Calculations on monoclinic Ta<sub>5</sub>Nb<sub>4</sub>Ni<sub>28</sub> (C2/m) with r²SCAN yield an E of 259 GPa.

Calculations on orthorhombic TlNbSe<sub>3</sub> (P2<sub>1</sub>2<sub>1</sub>2<sub>1</sub>) with r²SCAN+rVV10 yield an E of 46 GPa.